Calculated properties

Measurements on CdGa2Se4 (I-4) find a smallest direct gap of 2.5 eV (direct, photoconductivity). PBE+U gives defect chalcopyrite CdGa₂Se₄ a theoretical minimum direct band gap of 1.460 eV.